DD-RSH-CAM run on beta-gallium sesquioxide in No. 12, P_i center (remark: this charge state isn't settled) finished: distance from the P atom to its nearest neighbour, O (charge +5) = 1.52 Å, distance from the P atom to its nearest neighbour, O (charge +3) = 1.53 Å, distance from the P atom to its nearest neighbour, O (charge -1) = 1.56 Å